amorphous SiO$_2$ film surface with an areal OH density of 4.1/nm², reaction CCTBA → Co2(CO)5(C6H10)* + CO (CCTBA = dicobalt hexacarbonyl tert-butylacetylene), 1.45 nm² cell, gas at 10 Pa; transition-state theory on optB88-vdW//r2SCAN+rVV10 (remark: r2SCAN+rVV10 missed its lab check on sticking probabilities; a lower path may exist; one patch of a glass that a learned potential made; the saddle may be that of another motion; the slab has a lower form); lg(r$_{net}$ / s⁻¹) per site, competing pathways excluded, T = 150 °C -5.5; lg(r$_{net}$ / s⁻¹) per site, competing pathways excluded, T = 250 °C -4.5; lg(r$_{net}$ / s⁻¹) per site, competing pathways excluded, T = 350 °C -3.8; lg(r$_{net}$ / s⁻¹) per site, competing pathways excluded, T = 450 °C -3.3
amorphous Si3N4 with 4.3 NH2 and 4.3 NH per nm², reaction C4H7O2* + H* → nPrCOOH at a full inhibitor layer of butanoic acid (bound by nPrCOOH + NH2* → C4H7O2* + NH3; 4.3 per nm²), 1.16 nm² cell; transition-state theory on HSE06-D3(BJ)//r2SCAN+rVV10 (remark: r2SCAN+rVV10 missed its lab check on layers' densities and losses; a higher saddle may lie on the way; its edge-sharing tetrahedra may be unusually reactive; one patch of a glass that a learned potential made; the loss may only thin the layer; the slab has a lower form; with estimated vibrations); lg(r$_{net}$ / s⁻¹) per site, competing pathways excluded, T = 150 °C -32.9; lg(r$_{net}$ / s⁻¹) per site, competing pathways excluded, T = 250 °C -23.2; lg(r$_{net}$ / s⁻¹) per site, competing pathways excluded, T = 350 °C -16.7; lg(r$_{net}$ / s⁻¹) per site, competing pathways excluded, T = 450 °C -12.0
clean Ru(0001), reaction Ta(NMe2)5 → C10H29N5Ta* + H* (by C-H scission; Ta(NMe2)5 = pentakis(dimethylamido)tantalum) at a full inhibitor layer of aniline (bound by aniline → C6H6N* + ½ H2; 1.9 per nm²), 1.57 nm² cell, gas at 10 Pa; transition-state theory on r2SCAN+rVV10 (remark: not checked against measurements; a product has no bond to the surface, and might desorb; assumes that the H is carried off; with estimated vibrations); lg(r$_{net}$ / s⁻¹) per site, competing pathways excluded, T = 150 °C 0.2; lg(r$_{net}$ / s⁻¹) per site, competing pathways excluded, T = 250 °C -1.1; lg(r$_{net}$ / s⁻¹) per site, competing pathways excluded, T = 350 °C -1.9
clean W(110), reaction ZrCl4 → ZrCl3* + Cl*, 1.13 nm² cell, gas at 10 Pa; transition-state theory on optB88-vdW//r2SCAN+rVV10 (remark: r2SCAN+rVV10 missed its lab check on sticking probabilities; no saddle was found; the adsorbed molecule has a nearly broken bond; the product can fall back, so it assumes a further step that takes 1 s); lg(r$_{net}$ / s⁻¹) per site, competing pathways excluded, T = 150 °C -0.8; lg(r$_{net}$ / s⁻¹) per site, competing pathways excluded, T = 250 °C -0.7; lg(r$_{net}$ / s⁻¹) per site, competing pathways excluded, T = 350 °C -0.6; lg(r$_{net}$ / s⁻¹) per site, competing pathways excluded, T = 450 °C -0.5
amorphous Al2O3 with 7.2 OH per nm², reaction [C3H7O]* + Mo(CO)6 → [C3H7O]Mo(CO)5* + CO at a full inhibitor layer of isopropanol (bound by iPrOH + OH* → C3H7O* + H2O; 3.6 per nm²), less one molecule per cell,, 1.11 nm² cell, gas at 10 Pa; transition-state theory on ωB97M-V//r2SCAN+rVV10 (remark: not checked against measurements; one patch of a glass that a learned potential made; the slab has a lower form; with estimated vibrations); lg(r$_{net}$ / s⁻¹) per site, competing pathways excluded, T = 150 °C -7.4; lg(r$_{net}$ / s⁻¹) per site, competing pathways excluded, T = 250 °C -6.0; lg(r$_{net}$ / s⁻¹) per site, competing pathways excluded, T = 350 °C -5.1
amorphous HfO$_2$ film surface with an areal OH density of 6.7/nm², reaction O-[C8H11O2Si]* + Hf(NMe2)4 → O-Hf(NMe2)3* + [C8H11O2Si]NMe2* (Hf(NMe2)4 = tetrakis(dimethylamido)hafnium) at a full inhibitor layer of trimethoxy(phenyl)silane (bound by SiPh(OMe)3 + H* → SiC8H11O2* + CH4O; 2.5 per nm²), less one molecule per cell,, 1.19 nm² cell, gas at 10 Pa; transition-state theory on r2SCAN+rVV10 (remark: not checked against measurements; an unconfirmed saddle; one patch of a glass that a learned potential made; the product can fall back, so it assumes a further step that takes 1 s; the reference layer relaxed to a lower form; with estimated vibrations); lg(r$_{net}$ / s⁻¹) per site, competing pathways excluded, T = 150 °C -22.9; lg(r$_{net}$ / s⁻¹) per site, competing pathways excluded, T = 250 °C -22.5; lg(r$_{net}$ / s⁻¹) per site, competing pathways excluded, T = 350 °C -22.3